First-principles data

HSE06 (relaxed in HSE06) run on Cl-doped amorphous Ga-Zn-O (one Cl_O, Ga:Zn = 1:5) (remark: a learned potential made the glass; not checked against measurements) finished: standard deviation over sites of the Fermi level, counted upwards from the conduction band minimum, at which the ion takes two electrons and parts into a neutral O vacancy and a distant ion (charge +1) = 0.33 eV